First-principles data

| formula | symmetry | theory | shortest interatomic distance [Å] |
|---|---|---|---|
| PtIr2Ge4 | C2/m | r2SCAN | 2.376 |